Mg3NiO4 [Pm-3m], gap: HSE06, wavelength: 589, thickness: 500
functional: r2SCAN+U with independent particles and HSE06's gap
spread of the onset of absorption between polarisations: 0.00 eV
absorption coefficient at 589 nm: 0.00 per μm
limiting solar efficiency of a film 500 nm thick: 0.0 %
electronic permittivity by independent particles: 3.31
Abbe number: 38.9

SmAgO2 [R-3m]
functional: r²SCAN
energy of formation: -2.38 eV/atom

AgGa5Se4S4 [P-42m]
functional: r²SCAN
net moment: 0.00 μB/atom

Mg2Pt5Ge [Pbam], (201) surface
functional: r²SCAN
remark: on (201), with the saddle 0.06 eV below the gas
barrier to splitting gaseous H2O in r2SCAN: 0.00 eV

Ca6Pt5 [C2/m]
functional: r²SCAN
bulk modulus: 54 GPa

RuTeSe [P213]
functional: r²SCAN
energy of formation: -0.45 eV/atom

Sc9As5O5 [P4/n]
functional: r2SCAN+rVV10
net moment: 0.00 μB/atom

ZnCoB4C16N16 [P-3m1]
functional: r2SCAN+rVV10
shear modulus: 8 GPa
Young's modulus: 23 GPa